Computed values

Calculations on a single Cu atom adsorbed on the Ir(111) surface at a biaxial tensile strain of 1.5% with r²SCAN+rVV10 (remark: the program warned about an electronic state) yield a shortest distance to an Ir atom at the transition state of the lowest-barrier hop of 2.42 Å, a saddle-point height over the outermost atom of the clean surface, lowest-energy hopping path of 1.93 Å, a Bader charge at the transition state of the lowest-barrier hop of 0.29 e and an unsigned Hirshfeld spin moment of the adatom in the transition state for the easiest hop of 0.00 μB.